Simulation summary

rhombohedral CdSe4TeZn4 in No. 160, +1.6% biaxial strain in the (11-20) plane, other dimensions held / GGA-PBEsol / elastic strain energy 5.074 meV atom⁻¹ / half-trace of the in-plane stress tensor (compression negative) 2.012 GPa
HfTi3Si2C6 in P3m1, -0.75% biaxial strain in the (0001) plane / PET-OMat-S (machine-learned potential) / elastic strain energy 1.372 meV atom⁻¹ / half-trace of the in-plane stress tensor (compression negative) -2.316 GPa
monoclinic AlBN2 in No. 8, +1% biaxial strain in the (100) plane, other dimensions held / rev-vdW-DF2 / elastic strain energy 3.865 meV atom⁻¹ / half-trace of the in-plane stress tensor (compression negative) 6.838 GPa
chalcopyrite copper indium telluride, -3% uniaxial strain along [100] / WC / elastic strain energy 2.665 meV atom⁻¹ / longitudinal stress in uniaxial tension (+) or compression (−) -0.885 GPa
rhombohedral RaSSrTe in No. 160, +3% uniaxial strain along [0001], other dimensions held / GGA-PBEsol / elastic strain energy 5.956 meV atom⁻¹ / longitudinal stress in uniaxial tension (+) or compression (−) 1.800 GPa
tetragonal platinum(II) sulfide, -1.5% uniaxial strain along [100], other dimensions held / BEEF-vdW / elastic strain energy 2.665 meV atom⁻¹ / longitudinal stress in uniaxial tension (+) or compression (−) -2.891 GPa
CrB-type YGe in Cmcm, +0.8% biaxial strain in the (001) plane / PET-OMAD-S (machine-learned potential) / elastic strain energy 1.346 meV atom⁻¹ / half-trace of the in-plane stress tensor (compression negative) 1.210 GPa
trigonal Ge4SiSn7 in No. 156, +1.6% biaxial strain in the (0001) plane / GFN1-xTB (tight binding) / elastic strain energy 3.743 meV atom⁻¹ / half-trace of the in-plane stress tensor (compression negative) 1.293 GPa
rhombohedral PbSSeSn in No. 160, +2.4% biaxial strain in the (0001) plane, other dimensions held / r²SCAN (remark: doubtful: a control may not isolate what it is meant to, or may not be quite as described) / elastic strain energy 9.815 meV atom⁻¹ / half-trace of the in-plane stress tensor (compression negative) 2.408 GPa
tetragonal Al2As5Ga2In in No. 119, +1.5% uniaxial strain along [110] / r²SCAN / elastic strain energy 1.290 meV atom⁻¹ / longitudinal stress in uniaxial tension (+) or compression (−) 1.170 GPa
quartz (silica) in No. 154, +2% biaxial strain in the (0001) plane, other dimensions held / GGA-PBEsol / elastic strain energy 2.427 meV atom⁻¹ / half-trace of the in-plane stress tensor (compression negative) 1.464 GPa
MoPt2-type VPt2 in Immm, -2.25% biaxial strain in the (010) plane, other dimensions held / MEAM (force field) / elastic strain energy 31.40 meV atom⁻¹ / half-trace of the in-plane stress tensor (compression negative) -16.37 GPa
monoclinic indium monoselenide, +3.38% shear strain between [010] and [100] / PET-MAD-S 1.6+D3(BJ) (machine-learned potential) / elastic strain energy 2.380 meV atom⁻¹ / shear stress 0.808 GPa
monoclinic Mg3O4V in No. 13, -2.4% biaxial strain in the (100) plane / r²SCAN (remark: doubtful: two programs disagree under PBEsol) / elastic strain energy 13.34 meV atom⁻¹
rhombohedral ClFILa in No. 160, -0.75% biaxial strain in the (0001) plane / rVV10 / elastic strain energy 1.208 meV atom⁻¹ / half-trace of the in-plane stress tensor (compression negative) -0.942 GPa
trigonal F3FrK2 in No. 164, -1.2% uniaxial strain along [0001] / GGA-PBEsol / elastic strain energy 0.291 meV atom⁻¹ / longitudinal stress in uniaxial tension (+) or compression (−) -0.353 GPa